With r2SCAN+rVV10, we obtain for ZnInAlTe₂Se₂ (P1) a root-mean-square displacement of aluminum atoms along a at 298 K of 0.108 angstrom, a root-mean-square displacement of aluminum atoms along b at 298 K of 0.108 angstrom, an rms vibrational amplitude of aluminum in the c direction at 298 K of 0.108 angstrom, a root-mean-square displacement of tellurium atoms along a at 298 K of 0.111 angstrom, a root-mean-square displacement of tellurium atoms along b at 298 K of 0.107 angstrom and an rms vibrational amplitude of tellurium in the c direction at 298 K of 0.110 angstrom.